formula, symmetry, theory, reflectance at 450 nm [%], reflectance at 550 nm [%], reflectance at 633 nm [%], reflectance at 650 nm [%]
MnCoAl2, P4/mmm, r2SCAN, 44, 45, 46, 47
SrCa, P4/nmm, r2SCAN, 59, 75, 76, 75
La5Y2In, Fmm2, r2SCAN, 63, 65, 65, 65
Y2Pt4In3Si, P-4m2, r2SCAN, 45, 49, 58, 58
Nb4C3P, P63/mmc, r2SCAN, 51, 62, 65, 66
BaMgIn2Ge, Imm2, r2SCAN, 54, 55, 51, 52
Y6Ag5Al, Cmmm, r2SCAN, 38, 46, 49, 50
CaMgAgAu, F-43m, r2SCAN, 79, 84, 87, 87
NbW4Mo, C2/m, r2SCAN, 53, 56, 58, 59
LaPtCu2Ga2, Cmmm, r2SCAN, 42, 55, 58, 59
Pd8AsS2, C2/m, r2SCAN, 45, 48, 49, 51
Cs3Ag2I7, I4/mmm, r2SCAN+rVV10, 7, 3, 10, 11
Y2IrAuAl4, Amm2, r2SCAN, 48, 53, 58, 57
Rh5Ir4, I4/mmm, r2SCAN, 77, 80, 79, 79
HfZrAu4, P4/mmm, r2SCAN, 50, 51, 46, 45
ZrAgAu2, Pmmn, r2SCAN, 47, 56, 54, 55
Pd2Pt2SeS3, P-4m2, r2SCAN, 44, 42, 44, 45
TiSb2, Pnma, r2SCAN, 57, 57, 56, 56
CuAg5Au2, Pbam, r2SCAN, 57, 81, 93, 94
Ca2IrPdN, P4/mmm, r2SCAN, 56, 57, 58, 59
Ba2Au3InGe4, P-4m2, r2SCAN, 49, 52, 52, 52
Hf2Ir3Zn2, C2/m, r2SCAN, 43, 50, 49, 49
Ti3NbN4, Pm-3m, r2SCAN, 52, 81, 90, 91
Sr4Pd4Al, P42/n, r2SCAN, 43, 51, 59, 58
Ti3MnRu2, P4/mmm, r2SCAN, 53, 54, 58, 57
Sr2Au6Ge3, P-62m, r2SCAN, 44, 52, 59, 60
Ca2Pd5Cu5, Pmmm, r2SCAN, 51, 52, 58, 58
Na5Sn2, R-3m, r2SCAN, 60, 49, 39, 38
SrPt2InSb, P21/m, r2SCAN, 41, 58, 62, 62
LuAu4, I4/m, r2SCAN, 56, 61, 62, 62
BaCaMg6, Amm2, r2SCAN, 69, 75, 77, 78
Hf2NbZn6, P6/mmm, r2SCAN, 46, 50, 50, 50